Simulation summary

Compound; Symmetry; Method; Remark; Result
orthorhombic magnesium tetraboride; Pnma; r2SCAN + SOC; The undoped crystal's own electrons and holes change the coefficient by 10 μV/K or more up to 10¹⁸ per cm³ at 600 K and up to 10¹⁹ at 900 K, and the second set's often at heavier doping and lower temperature too. Those values hang on the gap, and on giving electrons and holes the same relaxation time. r2SCAN usually makes a gap too narrow. HSE06 gives these bands a gap of 0.67 eV; "undoped a-axis Seebeck coefficient at 300 K 738 μV/K; undoped a-axis Seebeck coefficient at 600 K 407 μV/K; undoped a-axis Seebeck coefficient at 900 K 293 μV/K; thermopower S (undoped, b direction, 300 K) -541 μV/K; thermopower S (undoped, b direction, 600 K) -317 μV/K; thermopower S (undoped, b direction, 900 K) -236 μV/K"
monoclinic arsenic trisulfide; C2/m; r2SCAN + SOC; The undoped crystal's own electrons and holes change the coefficient by 10 μV/K or more up to 10¹⁹ per cm³ at 900 K, and the second set's often at heavier doping and lower temperature too. Those values hang on the gap, and on giving electrons and holes the same relaxation time. r2SCAN usually makes a gap too narrow. HSE06 gives these bands a gap of 1.42 eV; "Seebeck coefficient α at 600 K without doping -328 μV/K; Seebeck coefficient α at 900 K without doping -289 μV/K"
orthorhombic aluminum magnesium boride; Imma; r²SCAN; without LO-TO splitting; ω_max(Γ) 1065 cm⁻¹
orthorhombic potassium monofluorophosphate; Pnma; r²SCAN; without LO-TO splitting; ω_max(Γ) 1209 cm⁻¹